Computed values

Calculations on KMnCrF6 in F-43m with r2SCAN yield a highest magnetic moment on any atom of 4.18 Bohr magnetons, a net magnetization of 0.73 T and an E(lowest non-FM order) − E(FM) of 11 meV per magnetic atom.